Calculated properties

* tetragonal AgCu5 (space group P4/mmm), +1.5% uniaxial strain along [110], other dimensions held: EAM (force field) minimum optical phonon frequency ω_min at the Γ point (imaginary modes negative) 74.48 1/cm
* orthorhombic BaPtInSn2 (space group Imm2), +0.8% biaxial strain in the (001) plane: DFT (r2SCAN) minimum optical phonon frequency ω_min at the Γ point (imaginary modes negative) 48.17 1/cm
* monoclinic Ir4Tl4AlB (space group C2/m): PET-OMAD-S (machine-learned potential) minimum optical phonon frequency ω_min at the Γ point (imaginary modes negative) 54.25 1/cm
* tetragonal Zr2Al (space group I4/mcm), +4.5% uniaxial strain along [100], other dimensions held: DFT (r2SCAN) minimum optical phonon frequency ω_min at the Γ point (imaginary modes negative) 85.45 1/cm
* orthorhombic ThTeF2 (space group Pmmn), -1.6% uniaxial strain along [001]: DFT-PBEsol minimum optical phonon frequency ω_min at the Γ point (imaginary modes negative) 65.38 1/cm
* tetragonal SrPtGe3 (space group I4mm), on the lattice of SrNiGe3: hybrid DFT (HSE06) minimum optical phonon frequency ω_min at the Γ point (imaginary modes negative) 101.3 1/cm
* rhombohedral Ca3Zn3BiAs2H3 (space group R3): PET-OMat-S (machine-learned potential) minimum optical phonon frequency ω_min at the Γ point (imaginary modes negative) 59.86 1/cm
* TiAl3-type Pd3In, at 5 GPa: DFT-PBEsol minimum optical phonon frequency ω_min at the Γ point (imaginary modes negative) 148.0 1/cm
* hexagonal Hf2GaN (space group P63/mmc), +1.5% uniaxial strain along [1-100], other dimensions held: DFT (r2SCAN) minimum optical phonon frequency ω_min at the Γ point (imaginary modes negative) 57.34 1/cm
* CuAu-ordered silver indium sulfide: MACE-MPA-0+D3(BJ) (machine-learned potential) minimum optical phonon frequency ω_min at the Γ point (imaginary modes negative) 38.53 1/cm
* orthorhombic In4PAs3 (space group Pmm2): DFT (r2SCAN) minimum optical phonon frequency ω_min at the Γ point (imaginary modes negative) 52.15 1/cm, κ_l,avg (300 K) 28.80 W/(m K), directionally averaged lattice thermal conductivity at room temperature without isotope scattering 28.86 W/(m K)
* rhombohedral In2Al5P4As3 (space group R3m): MACE-MPA-0 (machine-learned potential) minimum optical phonon frequency ω_min at the Γ point (imaginary modes negative) 32.53 1/cm
* CaZnSi (space group I41md): hybrid DFT (HSE06) minimum optical phonon frequency ω_min at the Γ point (imaginary modes negative) 109.0 1/cm
* rhombohedral Sr2Pd3In (space group R-3m), on the lattice of Ca2Pd3In: HSEsol minimum optical phonon frequency ω_min at the Γ point (imaginary modes negative) 77.34 1/cm
* tetragonal Nb3W2Al (space group P4/mmm): PET-OMat-S (machine-learned potential) minimum optical phonon frequency ω_min at the Γ point (imaginary modes negative) 88.73 1/cm
* chalcopyrite magnesium silicon arsenide, -3% biaxial strain in the (001) plane: hybrid DFT (HSE06) minimum optical phonon frequency ω_min at the Γ point (imaginary modes negative) 77.54 1/cm
* tetragonal ZrTaPt (space group P4/nmm): DFT (r2SCAN) minimum optical phonon frequency ω_min at the Γ point (imaginary modes negative) 53.38 1/cm
* tetragonal lithium peroxide (LiO) (space group P42/mnm): BLYP minimum optical phonon frequency ω_min at the Γ point (imaginary modes negative) 132.8 1/cm
* triclinic Ca4Zn3HgAs4 (space group P1): DFT (r2SCAN) minimum optical phonon frequency ω_min at the Γ point (imaginary modes negative) 36.57 1/cm
* LaAlTa2O8 (space group Cmmm): MACE-MPA-0 (machine-learned potential) minimum optical phonon frequency ω_min at the Γ point (imaginary modes negative) -210.7 1/cm
* rhombohedral Pb4HgSe3Te2 (space group R3m): DFT-PBEsol minimum optical phonon frequency ω_min at the Γ point (imaginary modes negative) 30.86 1/cm
* rhombohedral In2PAs (space group R-3m): DFT (r2SCAN) minimum optical phonon frequency ω_min at the Γ point (imaginary modes negative) 33.11 1/cm, κ_l,avg (300 K) 16.82 W/(m K), directionally averaged lattice thermal conductivity at room temperature without isotope scattering 16.86 W/(m K)
* Ag2GeTe3 (space group Imm2): PET-OMat-S (machine-learned potential) minimum optical phonon frequency ω_min at the Γ point (imaginary modes negative) 27.46 1/cm
* hexagonal germanium diselenide (GeSe2) (space group P63mc): r2SCAN+rVV10 minimum optical phonon frequency ω_min at the Γ point (imaginary modes negative) 24.02 1/cm